Crystal	Symmetry	experimental value	Method	Calculated energy band gap [eV]
UTlRbBr6	No. 163	-	HSE06 hybrid DFT	3.0
V4ZnS8	No. 216	-	HSE06 hybrid DFT	1.4
SnAuTe3	No. 2	-	r2SCAN+rVV10	0.0
V6O11F	No. 5	-	HSE06 hybrid DFT	0.2
brookite TiO2	No. 61	band gap = 3.1 eV (brookite)	HSE06 hybrid DFT	3.9
chalcostibite CuSbS2	-	band gap = 1.5 eV (direct, p-type)	HSE06 hybrid DFT	1.6
Cr3SeI4Cl3	No. 156	-	HSE06 hybrid DFT	1.7
Ta2CrSeS5	No. 8	-	r2SCAN+rVV10	0.0
W2MoTe4Se2	P-6m2	-	HSE06 hybrid DFT	0.5
AgSO4·H2O	No. 2	-	HSE06 hybrid DFT	2.2
Hg2TeS	P-4m2	-	HSE06 hybrid DFT	0.0
SnZr4Te5	No. 12	-	HSE06 hybrid DFT	0.0
K5RbH6	No. 12	-	HSE06 hybrid DFT	4.4
SnHgSr	No. 186	-	HSE06 hybrid DFT	0.0
Ni2NbSe3	No. 11	-	HSE06 hybrid DFT	0.0
PuSr2CsCl8	No. 47	-	HSE06 hybrid DFT	3.5